DFT results

Task: estimate the r2SCAN+rVV10 result for a neutral Cr-on-Rh antisite defect in chromium rhodium nitride (Cr2RhN) (space group P-6m2, #187) (36-site supercell).
Answer: density of states within about 0.4 eV of the Fermi energy 0.835 states/eV per atom

Q: What does r2SCAN+SOC give for hafnium tantalum molybdenum carbide (Hf2Ta5MoC6) (space group P1, #1)?
A: The density of states within about 0.4 eV of the Fermi energy is 0.263 states/eV per atom.

Q: What does r2SCAN+D3(BJ)-ATM give for corundum-type Ti2O3 (space group R-3c, #167)?
A: The density of states within about 0.4 eV of the Fermi energy is 0.527 states/eV per atom.

Q: What does DFT (PBEsol) give for the neutral O interstitial in tantalum cobalt boride (TaCo2B4) (space group Immm, #71) (35-site supercell)?
A: The density of states within about 0.4 eV of the Fermi energy is 0.387 states/eV per atom.

Q: What does MS0 give for Mg2Au4Sn (space group C2/m)?
A: The density of states within about 0.4 eV of the Fermi energy is 0.288 states/eV per atom.

Q: What does hybrid DFT (HSE06) give for a neutral Ni monovacancy (4-fold site) in Y2RuNi3Ga4 intermetallic (space group P-4m2, #115) (30-site supercell)?
A: The density of states within about 0.4 eV of the Fermi energy is 0.472 states/eV per atom.

Task: estimate the optB88-vdW result for a Cu atom occupying a Co lattice site in CoPd5 intermetallic (space group R32, #155) (1-in-4 replacement).
Answer: density of states within about 0.4 eV of the Fermi energy 1.438 states/eV per atom, electron spin polarization in an energy window around EF -41.75 %, total magnetic moment per cell 12.57 μB and largest on-site spin moment 2.124 μB

Q: What does DFT-LDA give for a neutral Ni monovacancy in NiSiP2 (space group P-4m2, #115) (32-site supercell)?
A: The density of states within about 0.4 eV of the Fermi energy is 0.413 states/eV per atom.